DFT results

interstitial H in amorphous In-Si oxide (In:Si = 5:1), 155-atom sample no. 6 / HISS (remark: a learned potential made the glass; the activation energy is too high, to judge by measurements on In-Ga-Zn oxides) / Em (long-range, from the deepest site), q = +1 1.81 eV
amorphous form of Ga2O3, O atom (bonded to 3 Ga; 3.44 Å from the defect) at an O vacancy holding two H (charge 0; as two H on metals; the missing O was bonded to 3 Ga; nearest metals Ga at 1.7 Å, Ga at 2.1 Å, Ga at 2.9 Å, Ga at 3.2 Å and Ga at 3.5 Å) / LAK on r2SCAN geometries (remark: such values missed their lab check; a learned potential made the glass) / C_Q (e²qQ/h) of ¹⁷O 5.63 MHz
aqueous-phase scission of the molybdenum–oxygen bond in MoO2(OH)-OMoO2OH (a molecular model for MoO3) by the OH⁻ ion, hydrolysis reaction, 4 additional explicit waters, etchant concentration 1 mol/L / r2SCAN-D4/SMD//B3LYP-D4 (remark: this method missed its lab check; includes the metal's uptake of water; the metal may hold too few waters; forms with a further bridge, which can be much lower, were left out) / ΔGRC relative to isolated reactants (T = 25 °C) -116.7 kJ/mol / Gibbs energy of activation Δ‡G from separated reactants (molybdenum–oxygen bond cleavage, T = 25 °C) -68.0 kJ/mol / G(product complex) − G(separated reactants) at 25 °C -98.0 kJ/mol
alpha-quartz SiO2 (space group P3221), C on Si's site next to F on O's site, net spin 0 μB at charge +1 and 1 μB at charge 0, in a metastable form at charge +1 / hybrid DFT (HSE06) (remark: it has rearranged away from the named sites; such barriers missed their lab check, and real ones can be far lower) / ΔEb for hole capture, q = 0 (classical, from potential energy curves along the configuration coordinate) 0.75 eV / hole capture barrier from Marcus theory (initial charge state 0) 0.80 eV
tetragonal (P42/nmc) phase of Hf0.25Zr0.75O2 doped with Mg on 6.25% of cation sites, with 3.12% of the O sites vacant for charge compensation, unstressed, disorder represented by a single Zr23Hf7Mg2O62 quasirandom cell / r2SCAN+rVV10 / volume/cation 33.21 Å3
gas-phase protolysis Pt(CH3)2CpCl + HCl → Pt(CH3)CpCl2 + CH4 / PW6B95-D3(BJ)//ωB97X-D3(BJ) (remark: the same calculation in ωB97M-V missed its lab check on transition metals' reaction enthalpies) / reaction enthalpy ΔHr (298 K) -52.3 kJ/mol
lone Ag atom adsorbed on H-covered Ge(100)-2×1 (two H per dimer, one on each Ge atom) / rev-vdW-DF2 (remark: the same calculation in r2SCAN+rVV10 missed its lab check on metal adatoms; it lies within the top layers, so is no ordinary adatom) / adatom binding energy relative to the free atom (negative = bound) -1.086 eV
Cu(dmap)2 adsorbed on Al-terminated θ-CuAl2(001) precovered with 5.5 C2H5 per nm², 1.83 nm² cell, dmap: 1-dimethylamino-2-propoxide / rev-vdW-DF2 (remark: the surface itself rearranges; the layer rearranges into a higher form than its reference, and a lower one may exist; an adsorbed state may be short-lived; it may split as it lands) / intramolecular Cu–N bond length of the adsorbed species 2.10 angstrom